* Ba2IrZnN (P4/mmm, tetragonal): rev-vdW-DF2 bulk modulus 62 GPa